Q: What does r2SCAN give for a N_O center (next to 4 Zn) in ZnCdO2 (No. 156) (1 out of 16)?
A: The substitutional energy is 4.71 eV.